## IrMnSi2Sr [I-4m2]
HSE06 results
computed band gap: 0.00 eV

## As4Ba3Sb2Sr3 [P-62m]
HSE06 results
computed band gap: 0.70 eV

## Ba2F2Se [I4/mmm]
HSE06 results
computed band gap: 3.84 eV

## Cr5O8 [C2/m]
HSE06 results
computed band gap: 0.35 eV

## FrLiMoO4 [F-43m]
HSE06 results
computed band gap: 5.94 eV

## AsK2Rb [Fm-3m]
HSE06 results
computed band gap: 1.48 eV

## Cl2F8Sr [I422]
HSE06 results
computed band gap: 5.40 eV

## Hf2AuSi2 [P4/mbm]
r2SCAN results
computed band gap: 0.00 eV

## CoFr4O4 [C2/m]
HSE06 results
computed band gap: 2.46 eV

## CoRuIr [Imm2]
HSE06 results
computed band gap: 0.00 eV

## MgPt5Te [P4/mmm]
HSE06 results
computed band gap: 0.00 eV

## CaCuF6Sr [P-31c]
HSE06 results
computed band gap: 4.46 eV

## CaGaSi [I41md]
r2SCAN results
computed band gap: 0.00 eV
experiment: CaGaSi (phase not stated): band gap 0 eV (a metal, no gap)

## Ag3SSe3V [R3m]
GW (G₀W₀@r²SCAN) results
computed band gap: 1.56 eV

## Ag4F6Ni [P4/mnc]
HSE06 results
computed band gap: 2.57 eV

## Au2BaSe4Sn [I222]
HSE06 results
computed band gap: 1.23 eV

## VWPt2 [Cmmm]
r2SCAN results
computed band gap: 0.00 eV

## C9H9N3O2 [P-1]
HSE06 results
computed band gap: 2.30 eV

## CoH6MgNa [F-43m]
HSE06 results
computed band gap: 4.45 eV

## Cr2Mg2O7 [C2/m]
HSE06 results
computed band gap: 0.99 eV

## C12H14AgN7O3 [C2/c]
HSE06 results
computed band gap: 3.18 eV

## CeOs2 [Fd-3m]
r2SCAN results
computed band gap: 0.00 eV
experiment: band gap 0 eV (C15 (MgCu2 type), a metal, no gap)

## HgSeSn [P3m1]
HSE06 results
computed band gap: 0.00 eV

## C2Fe2O7 [P321]
HSE06 results
computed band gap: 4.31 eV

## AgSnTe3 [C2/m]
HSE06 results
computed band gap: 0.00 eV

## Li2O5Ti2 [C2/m]
HSE06 results
computed band gap: 5.04 eV

## C30H26N4S4 [P-1]
r²SCAN+rVV10 results
computed band gap: 3.15 eV

## Cd2OS [Cm]
HSE06 results
computed band gap: 1.19 eV

## CaInMg [P63/mmc]
r2SCAN results
computed band gap: 0.00 eV

## Ba3AgSn3 [C2/m]
HSE06 results
computed band gap: 0.00 eV

## CoGeO6Y2 [P21/c]
HSE06 results
computed band gap: 4.42 eV

## As2CoSc2 [P63/mmc]
r2SCAN results
computed band gap: 0.00 eV